Calculated properties

crystal  space group  method  result
alpha′-V2NaO5  -  r2SCAN+rVV10  largest atomic moment 0.35 μB; magnetisation 0.00 T; lead of parallel spins over the best other order -14 meV per magnetic atom
ordered Ac2Te2.5S0.5  P21/m, No. 11  HSE06  calculated band gap 0.87 eV